Calculated properties

Formula	Space group	Functional	Formation energy [eV per atom]	experiment
orthorhombic Ca2Mg3Au9	C222	r2SCAN	-0.63	-
tetragonal FeRuRh2	I4/mmm	r2SCAN	-0.02	-
tetragonal iron diantimonide	I4/mcm	r2SCAN	0.25	FeSb2 (Pnnm): formation enthalpy -15.1 kJ/mol (298 K)
hexagonal Mg2IrGa3	P63/mmc	r2SCAN	-0.41	-
cubic Ti3IrAl2N	Fd-3m	r2SCAN	-1.19	-
trigonal LaHfSbO6	P312	r2SCAN	-2.95	-
SrLaBi	I4/mmm	r²SCAN+rVV10	-0.94	-
orthorhombic BaNiAl4	Pmma	r2SCAN	-0.41	-
orthorhombic TlCeCuS3	Cmcm	r2SCAN	-1.29	-
Ca2CoFeO6	P-1	r²SCAN+U	-2.05	-
orthorhombic TaNb14Rh	Cmmm	r2SCAN	-0.08	-
Rb2Na3IO6	C2/m	r2SCAN	-1.37	-